DFT results

MVS predicts that LaTeSe2O (P4/nmm) has a density of states N(E) averaged over approximately E_F ± 0.2 eV of 0.148 states/eV per atom.